[r2SCAN meta-GGA] NiMoP (space group P-62m): centre of the filled Ni d states = -2.90 eV
[r2SCAN meta-GGA] NiSi2 (space group Fm-3m): centre of the filled Ni d states = -4.00 eV